{"compound": "Ti3Ta3Al2C4", "space_group": "P3m1, trigonal", "method": "DFT (PBEsol)", "density of states within about 0.4 eV of the Fermi level [states/eV per atom]": 0.340}
{"compound": "1T-LiTiS2", "space_group": "P-3m1", "system": "As substituting for S, 25% As", "method": "DFT (PBEsol)", "density of states within about 0.4 eV of the Fermi level [states/eV per atom]": 0.456}
{"compound": "SiSn", "space_group": "R-3m", "method": "RPBE", "remark": "doubtful", "density of states within about 0.4 eV of the Fermi level [states/eV per atom]": 0.221}
{"compound": "CoIr", "space_group": "P4/mmm, tetragonal", "method": "DFT (PBEsol)", "density of states within about 0.4 eV of the Fermi level [states/eV per atom]": 1.330, "spin polarisation near the Fermi level [%]": -5.98, "largest spin moment on one atom [μB]": 0.853}
{"compound": "SrPd2Ge2", "space_group": "I4/mmm, tetragonal", "method": "DFT (r2SCAN)", "density of states within about 0.4 eV of the Fermi level [states/eV per atom]": 0.516}
{"compound": "YAl2", "space_group": "Fd-3m, cubic", "system": "lanthanum-for-yttrium substitution, sublattice concentration 1/8", "method": "DFT (r2SCAN)", "remark": "doubtful", "density of states within about 0.4 eV of the Fermi level [states/eV per atom]": 0.462}
{"compound": "CoNiGeSi", "space_group": "Pmn21", "method": "DFT (PBE)", "density of states within about 0.4 eV of the Fermi level [states/eV per atom]": 0.378}
{"compound": "L12 YPt3", "system": "neutral antisite platinum on the yttrium sublattice, 32-atom supercell", "method": "DFT (PBE)", "remark": "doubtful", "density of states within about 0.4 eV of the Fermi level [states/eV per atom]": 0.765}
{"compound": "Pt3S2Se4", "space_group": "P3m1", "system": "Sb substituting for S (site 1 of 2), 1 in 8", "method": "DFT (r2SCAN)", "density of states within about 0.4 eV of the Fermi level [states/eV per atom]": 0.172}
{"compound": "CaF2-type CoSi2", "method": "r2SCAN+SOC", "density of states within about 0.4 eV of the Fermi level [states/eV per atom]": 0.331}
{"compound": "Ag5CuGe2", "space_group": "Pmm2", "system": "Zn substituting for Ge (site 1 of 2), 25% Zn", "method": "vdW-DF", "density of states within about 0.4 eV of the Fermi level [states/eV per atom]": 0.326}
{"compound": "CaCu5", "space_group": "P6/mmm, hexagonal", "system": "neutral copper monovacancy (8-fold site), 36-atom supercell", "method": "DFT (PBE)", "density of states within about 0.4 eV of the Fermi level [states/eV per atom]": 0.394}
{"compound": "Fe2Co3Ni3", "space_group": "P-4m2, tetragonal", "method": "DFT (PBE)", "density of states within about 0.4 eV of the Fermi level [states/eV per atom]": 0.860, "spin polarisation near the Fermi level [%]": -42.65, "largest spin moment on one atom [μB]": 2.727}
{"compound": "Ca3Au", "space_group": "Pnma, orthorhombic", "method": "DFT (PBE)", "density of states within about 0.4 eV of the Fermi level [states/eV per atom]": 0.830}
{"compound": "Mo3Ir", "space_group": "Pm-3n, cubic", "method": "PBEsol+SOC", "density of states within about 0.4 eV of the Fermi level [states/eV per atom]": 1.100}
{"compound": "MgAl", "space_group": "R-3m, rhombohedral", "system": "tin-for-aluminum substitution, sublattice concentration 1/16", "method": "optB88-vdW", "density of states within about 0.4 eV of the Fermi level [states/eV per atom]": 0.430}
{"compound": "MoSiC2", "space_group": "P3m1, trigonal", "method": "DFT (PBEsol)", "density of states within about 0.4 eV of the Fermi level [states/eV per atom]": 0.429}
{"compound": "CuGaAl", "space_group": "F-43m, cubic", "system": "neutral antisite copper on the gallium sublattice, 24-atom supercell", "method": "DFT (PBEsol)", "density of states within about 0.4 eV of the Fermi level [states/eV per atom]": 0.294}
{"compound": "Pt3In7", "space_group": "Im-3m", "system": "neutral In vacancy (7-fold site), 40-atom cell", "method": "MS2", "density of states within about 0.4 eV of the Fermi level [states/eV per atom]": 0.310}
{"compound": "Hf2ZrNbO8", "space_group": "Amm2, orthorhombic", "system": "neutral niobium interstitial, 24-atom supercell", "method": "DFT (PBEsol)", "remark": "doubtful", "density of states within about 0.4 eV of the Fermi level [states/eV per atom]": 0.371}
{"compound": "PtGeSb2Te5", "space_group": "P3m1, trigonal", "method": "rev-vdW-DF2", "remark": "doubtful: the k-mesh, or the interpolation on it, may be too coarse", "density of states within about 0.4 eV of the Fermi level [states/eV per atom]": 0.558}
{"compound": "InGaSb2", "space_group": "Cm, monoclinic", "system": "tellurium-for-antimony substitution (next to 1 Ga and 3 In), biaxially strained by +2% in the (11-20) plane ({110} in cubic notation), substituted fraction 1/18", "method": "DFT (r2SCAN)", "density of states within about 0.4 eV of the Fermi level [states/eV per atom]": 0.109}
{"compound": "TiMoAl6", "space_group": "C2/m", "system": "V substituting for Mo, 1 in 6", "method": "r2SCAN+rVV10", "density of states within about 0.4 eV of the Fermi level [states/eV per atom]": 0.254}
{"compound": "ScCo3B2", "space_group": "P6/mmm, hexagonal", "system": "carbon-for-boron substitution, 8.33% C-doped", "method": "DFT (PBEsol)", "density of states within about 0.4 eV of the Fermi level [states/eV per atom]": 0.552}
{"compound": "6R-CaSi2", "system": "strontium-for-calcium substitution, sublattice concentration 1/8", "method": "DFT (r2SCAN)", "density of states within about 0.4 eV of the Fermi level [states/eV per atom]": 0.139}
{"compound": "Cr2MoB12", "space_group": "Immm, orthorhombic", "method": "DFT (PBEsol)", "density of states within about 0.4 eV of the Fermi level [states/eV per atom]": 0.130, "energy of mixing from CrB4 and MoB4 in the Immm structure [meV/atom]": 21.13}
{"compound": "Hf3TiNb2N6", "space_group": "C2/m, monoclinic", "method": "DFT (PBE)", "density of states within about 0.4 eV of the Fermi level [states/eV per atom]": 0.369}
{"compound": "HfZrH4", "space_group": "Imma, orthorhombic", "system": "neutral oxygen at an interstitial site, 24-atom supercell", "method": "DFT (PBE)", "density of states within about 0.4 eV of the Fermi level [states/eV per atom]": 0.249}
{"compound": "AlB2-type NbB2", "space_group": "P6/mmm, hexagonal", "method": "DFT (PBEsol)", "density of states within about 0.4 eV of the Fermi level [states/eV per atom]": 0.321}
{"compound": "SnGe3", "space_group": "P3m1, trigonal", "method": "PBE+D3(BJ)", "density of states within about 0.4 eV of the Fermi level [states/eV per atom]": 0.109}
{"compound": "CuZnO2", "space_group": "P3m1, trigonal", "system": "neutral oxygen monovacancy (site 1 of 6), 48-atom supercell", "method": "DFT (LDA)", "density of states within about 0.4 eV of the Fermi level [states/eV per atom]": 0.587}
{"compound": "TaWMoS6", "system": "Se substituting for S (next to 1 Ta and 2 W) in a sheet, 1 in 30", "method": "DFT (r2SCAN)", "density of states within about 0.4 eV of the Fermi level [states/eV per atom]": 0.267}